cubic TiCr2Mn (#216), neutral antisite Mn on the Cr sublattice (next to 4 Cr and 4 Mn), 32-atom cell, μi = μi(pure element) by MACE-MPA-0 (machine-learned potential) → ΔEf -0.01 eV
MnCo4Ni4, film, in (100) orientation,, ~11 Å thick, indexed on the ordered crystal's axes, outermost Ni replaced by Fe by HSEsol → magnetic moment per atom 2.01 μB per atom